{"formula": "matlockite-type BaFI", "sg": "P4/nmm", "case": "+1.6% uniaxial strain along [100]", "xc": "PBEsol", "conduction-band effective mass [m_e]": 0.46}